{"formula": "bare TiN(100) surface relative to an amorphous Si3N4 surface with NH2 and NH densities of 4.3 and 4.3 nm⁻²", "case": "initial uptake of SiH2I2 with no inhibitor, precursor at 10 Pa", "xc": "transition-state theory on rev-vdW-DF2//r²SCAN+rVV10 (no better than guessing on published processes)", "remark": "this method missed its lab check on sticking probabilities; first steps on ideal surfaces, not a film's selectivity; one patch of a glass that a learned potential made; the slab has a lower form; this approach missed its lab check on selectivity; uptake on TiN(100) may be too high", "log₁₀ of the uptake selectivity ratio, TiN(100) over Si3N4, at 250 °C": 2.2}